Compound  Space group  Method  G-modulus [GPa]  Elastic modulus [GPa]
Zr5Ir3  P63/mcm  r²SCAN  51  138